| Formula | Symmetry | Theory | Result |
|---|---|---|---|
| YHfNi<sub>2</sub>P<sub>2</sub> | P6<sub>3</sub>/mmc, #194 | r²SCAN | ε″ (interband, 3 eV) 9.6; ε″ (interband, 5 eV) 11 |
| ZrTe<sub>6</sub>Cl<sub>6</sub> | Pbcm, #57 | r2SCAN+rVV10 | band center ε_3p − E<sub>VBM</sub> of occupied Cl states -2.75 eV |
| La<sub>3</sub>Y<sub>2</sub>Ag<sub>3</sub> | Immm, #71 | r²SCAN | average volume of lanthanum atoms by Bader partitioning 26.7 Å3; average volume of yttrium atoms by Bader partitioning 26.2 Å3; average volume of silver atoms by Bader partitioning 32.5 Å3 |
| Na<sub>2</sub>Si<sub>3</sub>O<sub>7</sub>·H<sub>2</sub>O | P2<sub>1</sub>/c, #14 | r²SCAN | average partial charge on sodium by Bader partitioning 0.89 e; average partial charge on hydrogen by Bader partitioning 0.61 e; average partial charge on silicon by Bader partitioning 3.34 e; average partial charge on oxygen by Bader partitioning -1.63 e |